DFT-r2SCAN predicts that an O atom (of a hydroxyl; neighbours Ga at 1.88 Å (which has 4 O), Ga at 1.93 Å (5 O); H at 0.979 Å; 0.98 Å from the defect) at an O vacancy holding two H (charge +2; as one H on metal and a hydroxyl; the missing O was bonded to 3 Ga; nearest metals Ga at 1.9 Å, Ga at 2.3 Å, Ga at 2.5 Å, Ga at 2.7 Å and Ga at 2.9 Å) in amorphous Ga2O3 (remark: such values missed their lab check; a learned potential made the glass) has a ¹⁷O NMR quadrupolar coupling parameter C_Q of 6.57 MHz and a ηQ of 0.55.
LAK on r2SCAN geometries predicts that an O atom (bonded to 2 In, 1 Ga and 1 Zn; 3.18 Å from the defect) at an O vacancy with one H 6.8 Å away (charge +1; as H on metal; the missing O was bonded to 2 In, 1 Ga and 1 Zn; the metals nearest to the vacant site are Zn at 1.9 Å, In at 1.9 Å, Ga at 2.3 Å, In at 2.5 Å and In at 3.4 Å) in amorphous oxide with a metal composition of In:Ga:Zn = 3:2:1 (remark: such values missed their lab check; a learned potential made the glass; includes a lasting rearrangement of the glass) has a ¹⁷O NMR quadrupolar coupling parameter C_Q of 2.57 MHz.
HSE06 on r2SCAN geometries predicts that an O atom (bonded to 1 In, 1 Ga and 2 Zn at 1.83 to 2.33 Å) in amorphous oxide with a metal composition of In:Ga:Zn = 1:3:6 (defect-free quenched configuration #5) (remark: such values missed their lab check; a learned potential made the glass) has a ¹⁷O NMR quadrupolar coupling parameter C_Q of 3.40 MHz.
DFT-r2SCAN predicts that an O atom (bonded to 4 In; 3.89 Å from the defect) at an O vacancy holding two H (charge +2; as one H on metal and a hydroxyl; the missing O was bonded to 2 In and 2 Ga; nearest metals Ga at 1.8 Å, In at 2.4 Å, Ga at 2.4 Å, In at 2.4 Å and Ga at 3.4 Å) in amorphous InGaO_x (In/Ga = 3/1) (remark: such values missed their lab check; a learned potential made the glass) has a ¹⁷O NMR quadrupolar coupling parameter C_Q of -1.97 MHz and a ηQ of 0.78.
DFT-r2SCAN predicts that an O atom (bonded to 1 In and 2 Ga; 2.67 Å from the defect) (the higher in coupling of 2 such) at interstitial H (charge +1; as a hydroxyl; nearest metals Ga at 2.4 Å, Ga at 2.5 Å, In at 2.5 Å, Ga at 2.7 Å and Ga at 3.3 Å) in amorphous In-Ga oxide (In:Ga = 1:5) (remark: such values missed their lab check; a learned potential made the glass) has a ¹⁷O NMR quadrupolar coupling parameter C_Q of 6.61 MHz and a ηQ of 0.29.
HSE06 on r2SCAN geometries predicts that an O atom (bonded to 2 In and 1 Ga; 2.82 Å from the defect) at interstitial H (charge -1; as H on metal; nearest metals In at 1.8 Å, In at 1.9 Å, Zn at 2.8 Å, Ga at 2.9 Å and Zn at 3.2 Å) in amorphous In-Ga-Zn oxide (In:Ga:Zn = 5:1:3) (remark: such values missed their lab check; a learned potential made the glass; usually not the lowest form at this charge) has a ¹⁷O NMR quadrupolar coupling parameter C_Q of 5.53 MHz.
HSE06 on r2SCAN geometries gives an O atom (bonded to 1 Ga and 3 Zn at 1.90 to 2.11 Å) in amorphous oxide with a metal composition of In:Ga:Zn = 2:1:3 (defect-free quenched configuration #3) (remark: such values missed their lab check; a learned potential made the glass) a ¹⁷O NMR quadrupolar coupling parameter C_Q of -1.72 MHz.
HSE06 on r2SCAN geometries predicts that an O atom (bonded to 4 Zn at 1.98 to 2.05 Å) in amorphous GaZnO_x (Ga/Zn = 1/5) (defect-free quenched configuration #6) (remark: such values missed their lab check; a learned potential made the glass) has a ¹⁷O NMR quadrupolar coupling parameter C_Q of 1.87 MHz.
LAK on r2SCAN geometries gives an O atom (bonded to 1 In, 2 Ga and 1 Zn; 3.98 Å from the defect) at interstitial H (charge -1; as a hydroxyl; nearest metals Ga at 2.4 Å, Zn at 2.5 Å, In at 2.6 Å, Zn at 2.8 Å and Zn at 2.8 Å) in amorphous oxide with a metal composition of In:Ga:Zn = 1:3:2 (remark: such values missed their lab check; a learned potential made the glass; metals trap two of the electrons, and in HSE06 such forms are almost never as stable as charge +1) a ¹⁷O NMR quadrupolar coupling parameter C_Q of -1.00 MHz.
DFT-r2SCAN predicts that an O atom (bonded to 1 Ga and 2 Zn; 3.27 Å from the defect) at an O vacancy holding one H (charge -1; as H on metal; the missing O was bonded to 1 Ga and 2 Zn; nearest metals Zn at 1.4 Å, Ga at 1.6 Å, Zn at 2.3 Å, Zn at 3.2 Å and Zn at 3.3 Å) in amorphous GaZnO_x (Ga/Zn = 1/2) (remark: such values missed their lab check; a learned potential made the glass; metals trap two of the electrons, and in HSE06 such forms are almost never as stable as charge +1) has a ¹⁷O NMR quadrupolar coupling parameter C_Q of 2.97 MHz and a ηQ of 0.68.
DFT-r2SCAN predicts that an O atom (bonded to 2 Ga and 1 Zn; 3.39 Å from the defect) at an O vacancy (charge 0; the missing O was bonded to 1 In, 2 Ga and 1 Zn; nearest metals Ga at 1.5 Å, Zn at 1.7 Å, Ga at 2.3 Å, In at 2.3 Å and Ga at 3.5 Å) in amorphous oxide with a metal composition of In:Ga:Zn = 1:4:1 (remark: such values missed their lab check; a learned potential made the glass) has a ¹⁷O NMR quadrupolar coupling parameter C_Q of 3.97 MHz and a ηQ of 0.78.
DFT-r2SCAN gives an O atom (bonded to 3 Ga at 1.86 to 1.90 Å) (the lower in coupling of 2 such) in amorphous Ga-Zn oxide (Ga:Zn = 2:1) (defect-free, quenched sample 6) (remark: such values missed their lab check; a learned potential made the glass) a ¹⁷O NMR quadrupolar coupling parameter C_Q of 5.35 MHz and a ηQ of 0.35.